DFT results

## SmScHgTl (F-43m, No. 216), neutral Tl-site vacancy, Tl-rich limit
r2SCAN results
unrelaxed defect formation energy: 1.82 eV
change in net magnetisation with 4f moments omitted: 0.1 μ_B

## La3B2N5 (P21/c, No. 14), neutral B-site vacancy, 4e (0.44, 0.14, 0.53), B-rich environment
r2SCAN results
unrelaxed defect formation energy: 7.28 eV
total magnetic moment change ΔM: 1 μ_B